r2SCAN meta-GGA predicts that monoclinic Hf3Se4 (C2/m, monoclinic) (remark: metallic, and in good metals electrons carry most of the heat) has a B/G ratio of 1.96, a longitudinal wave speed c_L of 3.96 km/s, a S-wave velocity V_S of 2.18 km/s, a mean sound speed of 2.43 km/s, a T_Debye of 258 K and a minimum lattice thermal conductivity of 0.59 W/(m·K). r2SCAN meta-GGA predicts that hexagonal Zr6CrSn2 (P-62m, hexagonal) has a density of states at the Fermi energy including spin-orbit interaction of 0.70 per eV per atom.